Simulation summary

r2SCAN meta-GGA gives triclinic Hg2SnGeAs3P in P1, triclinic a volumetric mass density of 6.731 g/cc, a mean NN distance of 2.465 Å, a unit cell dimension a of 5.987 Å, a unit-cell parameter b of 6.010 Å, a unit-cell edge length c of 7.170 Å and a mean As–neighbor distance (4 nearest neighbors) of 2.601 Å. GGA-PBEsol predicts that orthorhombic Pb2Cd6Se4Te3S in Fmm2, orthorhombic has an average volume per atom of 32 Å³/atom. HSE06 hybrid DFT gives the (100) surface of RhAu3Cu4 in C2/m (4.0 Å film) a computed band gap of 0.0 eV. r2SCAN meta-GGA predicts that cadmium at the magnesium position (Cd_Mg) in trigonal MgScPt in P31m, trigonal (1 out of 9) has a density of states N(E) averaged over approximately EF ± 0.4 eV of 0.701 states/eV per atom. HSE06 hybrid DFT gives Sc2In3Ga3N8 in Cm a computed maximum bandgap in the neighbourhood of the Fermi energy of 2.214 eV and a computed energy of the lowest unoccupied state relative to the highest occupied state of 2.214 eV. r2SCAN meta-GGA predicts that a neutral Cu-on-Au antisite in AuCu3 in P63/mmc (24-atom cell) (remark: doubtful) has a density of states N(E) averaged over approximately EF ± 0.4 eV of 0.318 states/eV per atom. DFT-LDA gives the (100) orthorhombic ZrIrCu surface in Cmcm, orthorhombic (film 6.3 angstroms in thickness) a computed band gap of 0.0 eV. DFT-LDA gives neutral antisite arsenic on the tellurium sublattice (As_Te) in a sheet of TeAsCl (36-atom supercell) (remark: doubtful) a work function of 6.9 eV. HSE06 hybrid DFT gives triclinic Pd8Cd3Ga in P1, triclinic an average volume per atom of 16 Å³/atom. HSE06 hybrid DFT gives monoclinic Ag2Ga2SeTe3 in C2, monoclinic a computed band gap of 1.2 eV. GGA-PBEsol gives the (10-11) trigonal SrAg2Te2 surface in P-3m1, trigonal (film 3.5 angstroms in thickness) a γ_surf of 0.3 J/m2. GGA-PBEsol predicts that the (110) orthorhombic YGe3 surface in Cmcm, orthorhombic (film 3.9 angstroms in thickness) has a density of states N(E) averaged over approximately EF ± 0.2 eV of 0.453 states/eV per atom. LAK gives the (100) monoclinic Cs2BaI4 surface in C2/m, monoclinic (film 13.4 angstroms in thickness) an ionization potential (IP) of 5.8 eV. PET-MAD-S 1.6+D3(BJ) (machine-learned potential) predicts that monoclinic RbAuSeS2 in C2/c, monoclinic has an average volume per atom of 28 Å³/atom. rev-vdW-DF2 gives the (001) monoclinic Ta3Nb8 surface in C2/m, monoclinic (film 12.4 angstroms in thickness) a work function of 4.1 eV. SCAN+rVV10 gives gallium at the cadmium position (Ga_Cd) (next to 1 S and 3 Te) in monoclinic Cd3Zn5S2Te6 in Cm, monoclinic (1 out of 6) a computed maximum bandgap in the neighbourhood of the Fermi energy of 0.725 eV and a computed energy of the lowest unoccupied state relative to the highest occupied state of 0.000 eV. WC gives chlorine at the bromine position (Cl_Br) in a sheet of ZrS2Br2 (6.25% Cl-doped) (remark: doubtful: the result may have an error that comes from the set-up or the analysis) an ionization potential (IP) of 6.1 eV. r2SCAN meta-GGA predicts that the (101) surface of BaIn2Te4 in P4/nbm (13.6 Å film) has an electron affinity (EA) of 4.1 eV. MGGAC gives a sheet of Hf2S3Se in P21/m (3 layers) (remark: doubtful) an electron affinity (EA) of 5.3 eV. GGA-PBEsol gives monoclinic CsTiTeSe in Cc, monoclinic a formation energy from the elements of -1.0 eV per atom. optB86b-vdW gives Mo substituting for Ga in wurtzite GaN in P63mc (1 in 18) (remark: doubtful: it includes the strain energy of another functional's geometry) a ΔE_sub of 3.7 eV. SevenNet-0 (machine-learned potential) predicts that a neutral strontium-site vacancy (V_Sr) in cubic Sr3MgO in Pm-3m, cubic (40-site supercell, all Δμ = 0 relative to the elemental phases) has a defect formation energy of 0.9 eV. HSE06 hybrid DFT predicts that the (010) monoclinic CsAsH2 surface in Cm, monoclinic (film 14.8 angstroms in thickness) has a distance between the top and bottom atomic planes of the slab of 14.02 Å and a minimum interatomic distance of 1.520 Å. GGA-PBEsol gives orthorhombic Zr2CoGe in Pmc2_1, orthorhombic a formation energy from the elements of -0.7 eV per atom.